When Ge2SnSiO8 (P1) (1 + 1 superlattice) is calculated with MACE-MPA-0 (machine-learned potential), the incompressibility is 18 GPa.
We ran GGA-PBE on ordered Rb₀.₅K₀.₅Cl (P4/mmm) (1:1 superlattice) and found that its incompressibility is 18 GPa. Experimentally, Rb0.5K0.5Cl (alloy, rock salt, Fm-3m) has a bulk modulus of 16.9 GPa (300 K, adiabatic, from single-crystal constants, resonance).
We ran SevenNet-l3i5 (machine-learned potential) on ordered MgTe₀.₅Se₀.₅ (P4/nmm) (2:2 superlattice) and found that its incompressibility is 44 GPa.
When FeNiSeTe (P3m1) (1 + 1 superlattice) is calculated with PET-OMat-S (machine-learned potential), the incompressibility is 72 GPa.
We ran PET-OMat-S (machine-learned potential) on Sn₂Pd₂Ni₂AuAg (P3m1) (1:1 superlattice) and found that its incompressibility is 84 GPa.
When AlGaCO (P3m1) is calculated with MACE-MPA-0 (machine-learned potential), the incompressibility is 137 GPa.
We ran PET-OMat-S (machine-learned potential) on Ni3Sn2Sb2 (Cm) and found that its incompressibility is 98 GPa.
When TaZrGe₂Si₂ (P2) (2:2 superlattice) is calculated with PET-MAD-S 1.6 (machine-learned potential), the incompressibility is 133 GPa.
We ran PET-MAD-S 1.6 (machine-learned potential) on PtK₂SeS (Pmmn) (2:2 superlattice) and found that its incompressibility is 34 GPa.
We ran SevenNet-0 (machine-learned potential) on ordered PbGe₀.₅Si₀.₅ (P4̄m2) and found that its incompressibility is 43 GPa.
We ran SevenNet-l3i5 (machine-learned potential) on NaLiAl2S4 (P3m1) (1 + 1 superlattice) and found that its incompressibility is 35 GPa.
When V₂WTiO₈ (P2) (1:1 superlattice) is calculated with PET-OMat-S (machine-learned potential), the incompressibility is 185 GPa.
We ran PET-OMat-S (machine-learned potential) on ordered Ba₀.₅Sr₀.₅PtAs₀.₅P₀.₅ (P3m1) (1:1 superlattice) and found that its incompressibility is 74 GPa.
When ordered GaP₀.₅Sb₀.₂₅As₀.₂₅ (Cm) (1:1 superlattice) is calculated with GFN1-xTB (tight binding), the incompressibility is 62 GPa.
We ran GGA-PBE on ordered K₀.₅Na₀.₅Au (P4/mmm) and found that its incompressibility is 20 GPa.
We ran GFN1-xTB (tight binding) on ordered Sn₀.₂₅Si₀.₃₇₅Ge₀.₃₇₅ (P2₁) (2:2 superlattice) and found that its incompressibility is 74 GPa.
When Ni₄GaGeAl₂ (P4/mmm) (1:1 superlattice) is calculated with MACE-MPA-0 (machine-learned potential) (remark: doubtful: it relaxed to a cell whose proportions differ from the given one's by over 8%), the incompressibility is 159 GPa.
We ran r2SCAN meta-GGA on Ag₄ThLa (P6/mmm) (2:2 superlattice) and found that its incompressibility is 68 GPa.
We ran SevenNet-l3i5 (machine-learned potential) on Mo₂WTaP₄ (Pmm2) and found that its incompressibility is 231 GPa.
We ran PBE+D3(BJ) on MoSTe (R3m) and found that its incompressibility is 60 GPa.
When Cd2Hg2S3Se (Amm2) (1 + 1 superlattice) is calculated with PET-OMat-S (machine-learned potential), the incompressibility is 49 GPa.
We ran RPBE on B2 KCl (Pm-3m) and found that its incompressibility is 15 GPa. Experiment gives KCl (Pm-3m) a bulk modulus of 28.7 GPa (B2, powder, isothermal, high-pressure phase, extrapolated to zero pressure, derivative assumed 4, static compression).
When ordered GaSb₀.₅As₀.₅ (P4̄m2) (3:3 superlattice) is calculated with GGA-PBE (remark: doubtful: the k-mesh, or the interpolation on it, may be too coarse), the incompressibility is 52 GPa.
We ran Tersoff (force field) on zinc-blende Si₀.₅Ge₀.₅ (F4̄3m) (1:1 superlattice) and found that its incompressibility is 86 GPa.
We ran MACE-MPA-0 (machine-learned potential) on Au₆ScMg (P3̄m1) (2:2 superlattice) and found that its incompressibility is 109 GPa.
We ran PET-OMat-S (machine-learned potential) on Ni₂Pt₄CoFe (Pmmm) (1:1 superlattice) and found that its incompressibility is 167 GPa.
When AlInGa2Sb4 (Pc) (2 + 2 superlattice) is calculated with PET-OMat-S (machine-learned potential), the incompressibility is 42 GPa.
We ran rVV10 on ordered W₀.₅Mo₀.₅SeS (P6̄m2) (2:2 superlattice) and found that its incompressibility is 55 GPa.
When AlGaInAs₃ (Pc) (2:2 superlattice) is calculated with PET-OMat-S (machine-learned potential), the incompressibility is 57 GPa.
When ordered In₀.₅Ga₀.₅Sb (P4̄m2) (3:3 superlattice) is calculated with GGA-PBE, the incompressibility is 40 GPa.
We ran GGA-PBEsol on GaP and found that its incompressibility is 87 GPa. Experiment gives GaP (F-43m) a bulk modulus of 89.3 GPa.
We ran PET-OMat-S (machine-learned potential) on MnFeCo2Ni2 (P4mm) (1 + 1 superlattice) and found that its incompressibility is 88 GPa.